{"compound": "Na3BaGe3", "space_group": "C2/m, No. 12", "system": "spin-orbit: if heavy", "method": "r²SCAN", "ω_ln [meV]": 12.2, "r2SCAN λ⟨ω²⟩ with spin-orbit correction where applied [meV²]": 55}
{"compound": "L12 FeNi3", "system": "transition: Curie", "method": "r2SCAN linear response, Monte Carlo", "Curie temperature from linear response [K]": 1484, "lab value": "Curie temperature = 863 K (Cu3Au type (L1_2), ordered, rapid heating)"}
{"compound": "NiO", "space_group": "Fm-3m", "method": "r2SCAN+U", "thermal-conductivity-weighted median phonon mean free path Λ_50 at 300 K (Boltzmann transport, r2SCAN with Hubbard U) [nm]": 161.3, "four-phonon contribution to the total scattering rate of heat-carrying phonons at 300 K (BTE, r2SCAN+U) [%]": 9.3, "fraction of bulk lattice thermal conductivity retained at a grain size of 50 nm (300 K, r2SCAN+U) [%]": 36.3}
{"compound": "Er3CSe2", "space_group": "Immm, No. 71", "method": "r²SCAN", "bulk elastic modulus [GPa]": 98}
{"compound": "CuCdVO4", "space_group": "Cmcm, No. 63", "method": "r2SCAN's bands fitted to HSE06's (with spin-orbit coupling)", "energy gap E_g of the band structure used, at the HSE06+SOC level [eV]": 2.46}
{"compound": "TiOSe", "space_group": "P2_13, No. 198", "method": "r²SCAN", "theoretical density [g/cm3]": 5.54, "energy above the convex hull of competing phases [meV/atom]": 175, "atomization energy per atom [eV per atom]": 5.49}
{"compound": "HfRu6P4 (21-31)", "space_group": "P-6m2, No. 187", "method": "r²SCAN", "specific surface energy [J/m2]": 2.20}
{"compound": "La2YCo", "space_group": "Pnma, No. 62", "method": "r²SCAN", "average volume per atom [Å³/atom]": 28.9}
{"compound": "GaSiO3", "space_group": "P-31m", "method": "r²SCAN", "lattice thermal conductivity along the a axis at 300 K from the Boltzmann transport equation with r2SCAN [W/m-K]": 49.65, "component of the lattice thermal conductivity tensor along b at 300 K (DFT-r2SCAN, BTE) [W/m-K]": 49.65, "c-axis lattice thermal conductivity at 300 K from the Boltzmann transport equation with r2SCAN [W/m-K]": 29.91, "Λ at κ_cum/κ_L = 0.5 (r2SCAN phonon BTE, 300 K) [nm]": 293.9, "isotopically pure average lattice thermal conductivity at 300 K (r2SCAN, BTE) [W/m-K]": 43.65, "four-phonon scattering rate of heat-carrying phonons normalized to their total rate at 300 K (Boltzmann equation, r2SCAN functional) [%]": 2.0}
{"compound": "SrMgPd", "space_group": "P2_1/c, No. 14", "method": "r²SCAN", "width of the spectral range with hyperbolic behavior [eV]": 0.00, "chroma C*": 12, "CIE 1976 lightness (L*)": 83, "a* value": 1, "b*": 12, "smallest eigenvalue of the plasma frequency tensor [eV]": 3.61}
{"compound": "TlAgCdTe3", "space_group": "Cm, No. 8", "method": "r2SCAN+rVV10", "average volume per atom [Å³/atom]": 34.6}
{"compound": "La4CoIn", "space_group": "F-43m, No. 216", "method": "r2SCAN+rVV10", "theoretical density [g/cm3]": 7.04, "energy above the convex hull of competing phases [meV/atom]": 47, "atomization energy per atom [eV per atom]": 4.33, "DOS(E_F) [per eV per atom]": 1.03}
{"compound": "Ga3SiCN3", "space_group": "Pm, No. 6", "method": "r2SCAN, static, by perturbation theory", "maximum static SHG coefficient for parallel polarizations [pm/V]": 6.34, "static Kurtz–Perry effective NLO coefficient d_KP [pm/V]": 4.202}
{"compound": "Nb3P (101)", "space_group": "I-4, No. 82", "method": "r²SCAN", "specific surface energy [J/m2]": 2.35}
{"compound": "CdBe3Se4", "space_group": "R3m", "system": "(11-20) surface", "method": "r²SCAN", "IP [eV]": 5.73}
{"compound": "MnFeGe", "space_group": "P-3m1", "method": "r²SCAN", "theoretical density [g/cm3]": 7.74, "energy above the convex hull of competing phases [meV/atom]": 97, "atomization energy per atom [eV per atom]": 3.98, "DOS(E_F) [per eV per atom]": 0.57}